DFT results

monoclinic Fe8P2Sb5As [Cm] / PBEsol (remark: doubtful) / average first-shell bond length around the Fe site 2.527 Å